the Li-In-Pb compound Li2InPb (space group Fm-3m) was studied in r²SCAN (remark: doubtful), where its electronic density of states near the Fermi level (within about 0.2 eV) equals 0.316 states/eV per atom and its mean carrier speed at the Fermi energy equals 11.62 10⁵ m/s.
Within PBE, the Ta-V compound Ta3V (space group Cmmm) (on the lattice of Ta3Nb) is found to have an electronic density of states near the Fermi level (within about 0.2 eV) of 1.559 states/eV per atom and a mean carrier speed at the Fermi energy of 3.627 10⁵ m/s.
Within WC+SOC, the Li-Pd compound LiPd (space group P-6m2) (-1.5% biaxial strain in the (10-10) plane) is found to have an electronic density of states near the Fermi level (within about 0.2 eV) of 0.312 states/eV per atom and a mean carrier speed at the Fermi energy of 7.580 10⁵ m/s.
the Sr-Zr-Fe compound SrZrFe4 (space group F-43m) (no spin) was studied in PBEsol, where its electronic density of states near the Fermi level (within about 0.2 eV) equals 2.286 states/eV per atom.
A15 Nb3Al (space group Pm-3n) (+0.5% uniaxial strain along [110]) was studied in PBE (remark: doubtful: the cells may differ in a second way, such as a distortion that only some of them made, so their differences needn't come from the stated change), where its electronic density of states near the Fermi level (within about 0.2 eV) equals 1.456 states/eV per atom, its E_strained − E_unstrained equals -1.702 meV atom⁻¹ and its applied uniaxial stress (σ > 0 for tension) equals -0.832 GPa.
Within PBEsol, VWGe2Si2 (space group P4/mmm) (-2% biaxial strain in the (001) plane) is found to have an electronic density of states near the Fermi level (within about 0.2 eV) of 0.330 states/eV per atom, an E_strained − E_unstrained of 15.14 meV atom⁻¹ and an avg. in-plane stress (+ = tension) of -8.799 GPa.
the Fe-Co compound Fe4Co3 (space group R-3m) was studied in PBE, where its electronic density of states near the Fermi level (within about 0.2 eV) equals 1.118 states/eV per atom, its spin polarization ratio near the Fermi energy equals -60.85 % and its maximum local spin moment equals 2.575 Bohr magnetons.
CaHfNi4Si4 (calcium hafnium nickel silicide) (space group C2/m) (+2% uniaxial strain along [100]) was studied in PBEsol, where its electronic density of states near the Fermi level (within about 0.2 eV) equals 0.650 states/eV per atom, its E_strained − E_unstrained equals 2.939 meV atom⁻¹ and its applied uniaxial stress (σ > 0 for tension) equals 3.419 GPa.